First-principles data

* adsorbate-free Mo (110) facet, C atom (bonded to H and 2 C, and to 2 Mo of the surface; C-C 1.52 Å, C-surface Mo 2.36 to 2.41 Å) of intact adsorbed CoCp2, surface concentration Γ = 0.89 nm⁻²: RPBE ΔSCF on r²SCAN+rVV10 geometries (remark: its lab check passed, but had no case like this; partly dissociated, with a bond stretched by over 18%) C 1s binding energy (referenced to the Fermi level, calibrated to one measured line) 284.46 eV
* hydroxylated m-ZrO<sub>2</sub>(-111) slab with 4.5 bridge-bonded OH per nm² of surface, C atom (bonded to 3 H and Ga; C-Ga 1.98 Å) of intact adsorbed GaMe3, surface concentration Γ = 0.75 nm⁻²: r²SCAN ΔSCF on r²SCAN+rVV10 geometries (remark: its lab check passed, but had no case like this; a bond of the surface opens) C 1s core-level binding energy (CLBE, from the surface's pre-adsorption vacuum level, aligned to one measured peak) 287.86 eV
* clean monoclinic HfO<sub>2</sub>(-111) surface, C atom (bonded to 2 F and C, and to O of the surface) of intact adsorbed hexafluorobutadiene, surface concentration Γ = 0.76 nm⁻²: HSE06 ΔSCF on r²SCAN+rVV10 geometries (remark: its lab check passed, but had no case like this; at best metastable, as a reacted form is lower) C 1s core-level binding energy (CLBE, from the surface's pre-adsorption vacuum level, aligned to one measured peak) 296.72 eV
* clean GaAs(110), C atom (bonded to 3 H and C; one of 3 alike) of intact adsorbed GaEt3, surface concentration Γ = 0.74 nm⁻²: r²SCAN ΔSCF on r²SCAN+rVV10 geometries (remark: its lab check passed, but had no case like this; at best metastable, as a reacted form is lower) C 1s core-level binding energy (CLBE, from the surface's pre-adsorption vacuum level, aligned to one measured peak) 289.12 eV
* adsorbate-free Cu (111) facet, C atom (bonded to H and 2 C; one of 5 alike) of intact adsorbed SiPh(OMe)3, surface concentration Γ = 0.67 nm⁻²: RPBE ΔSCF on r²SCAN+rVV10 geometries (remark: its lab check passed, but had no case like this) C 1s binding energy (referenced to the Fermi level, calibrated to one measured line) 284.27 eV
* (101) face of alpha-cristobalite SiO<sub>2</sub> carrying 4.9 hydroxyls per square nanometre as single silanols, C atom (in C7H9O3Ru; bonded to H, O and 2 C; one of 2 alike) of the adsorbed product of the step O-Ru(EtCp)* + O3 → O-Ru(EtCpO3)* (earlier: Ru(EtCp)(dmpd) binds at O-H and loses dmpd as Hdmpd; dmpd = 2,4-dimethylpentadienyl), surface concentration Γ = 0.61 nm⁻²: PBEsol ΔSCF on r²SCAN+rVV10 geometries (remark: its lab check passed, but had no case like this; the product may have lower forms) C 1s core-level binding energy (CLBE, from the surface's pre-adsorption vacuum level, aligned to one measured peak) 291.88 eV
* hydroxylated α-Al2O3(0001), with 15.3 bridging OH per nm², C atom (in a molecule with no bond to the surface; bonded to N and 3 C; one of 2 alike) of intact adsorbed SiH2(NHtBu)2, coverage 0.73 per nm²: HSE06 ΔSCF on r²SCAN+rVV10 geometries (remark: its lab check passed, but had no case like this) C 1s core-level binding energy (CLBE, from the surface's pre-adsorption vacuum level, aligned to one measured peak) 290.70 eV
* adsorbate-free Rh (111) facet, C atom (in C5H5; bonded to H and 2 C, and to Rh of the surface; one of 5 alike) of reacted RuCp2 (split into C5H5Ru (on Rh) and C5H5 (on Rh)), surface concentration Γ = 1.01 nm⁻²: r²SCAN ΔSCF on r²SCAN+rVV10 geometries (remark: its lab check passed, but had no case like this; other products may be lower) C 1s binding energy (referenced to the Fermi level, calibrated to one measured line) 284.18 eV
* HfO2/SiO2 on Si0.75Ge0.25(001) strained to Si, added C atom (bonded to 3 H at 1.09 Å and 1 Si at 1.86 Å; 1.3 Å into the amorphous SiO2 from the Si0.75Ge0.25/SiO2 interface at the channel's lower face) at a Si dangling bond (backed by two Ge and one O) with added CH3 (charge 0; 1.1 Å into the amorphous SiO2 from the Si0.75Ge0.25/SiO2 interface at the channel's lower face) in a stack: r²SCAN ΔSCF on HSE06 geometries (remark: atoms' shifts narrowly missed their lab check; one small model of the interface; the alloy is an ordered stand-in) C 1s BE referenced to the Si<sub>0.75</sub>Ge<sub>0.25</sub> VBM (calibrated to a single experimental peak) 283.96 eV
* H/Si(100)-(2×1) (1 ML, one H per dimer atom), C atom (in C5H5; bonded to H and 2 C; one of 4 alike) of the adsorbed product of the step Si-H* + CoCp2 → Si-C5H5* + CoH(C5H5), surface concentration Γ = 0.85 nm⁻²: PBEsol ΔSCF on r²SCAN+rVV10 geometries (remark: the product may have lower forms) C 1s core-level binding energy (CLBE, from the surface's pre-adsorption vacuum level, aligned to one measured peak) 288.78 eV
* (2×1)-reconstructed bare diamond(100) surface with unbuckled dimers, surface C atom (bonded to H and 3 C; 0.1 Å above the adsorbate-free surface's top heavy atom) beside reacted EtOH (split into C2H5O (on C) and H (on C)), surface concentration Γ = 0.99 nm⁻²: PBEsol ΔSCF on r²SCAN+rVV10 geometries (remark: other products may be lower) C 1s core-level binding energy (CLBE, from the surface's pre-adsorption vacuum level, aligned to one measured peak) 290.51 eV, C 1s CLS relative to the substrate component -0.55 eV
* bare (0001) β-Si<sub>3</sub>N<sub>4</sub>, C atom (in C8H12Pt; bonded to 2 H and C, and to Si of the surface) of reacted Pt(MeCp)Me3 (split into C9H15Pt (on N and Si) and H (on N)), surface concentration Γ = 0.67 nm⁻²: PBEsol ΔSCF on r²SCAN+rVV10 geometries (remark: its lab check passed, but had no case like this; the surface is metastable, as it has a lower form; other products may be lower) C 1s core-level binding energy (CLBE, from the surface's pre-adsorption vacuum level, aligned to one measured peak) 290.37 eV